Computed values

At the rev-vdW-DF2 level, an ordered monolayer of the sulfonic acid C4H10O3S (R-SO3H → RSO3* + H*, R = butyl, H* on a surface anion) on adsorbate-free β-phase Ga2O3(010) (1.46 molecules per nm², 1 per cell) (remark: this kind of calculation missed its lab check) shows a monolayer thickness (from the uncoated surface's top atom to the molecules', not counting H) of 3.6 Å.

According to rev-vdW-DF2, an ordered monolayer of the phosphonic acid C6H7O3P (R-PO(OH)2 → RPO3* + H2, R = phenyl) on bare Rh(111) (4.02 molecules per nm², 2 per cell) (remark: this kind of calculation missed its lab check) has a monolayer thickness (from the uncoated surface's top atom to the molecules', not counting H) of 7.1 Å.